Formula; Space group; System; Method; Result
rhombohedral BaGeF6 (barium hexafluorogermanate); R-3m, #166; (11-20) face, 11.2 Å thick layer; HSE06@PBE; ionization energy 10.9 eV
pyrite-type PtSb2; Pa-3; (001) surface, 13.1 Å film; r2SCAN meta-GGA; electron affinity 4.6 eV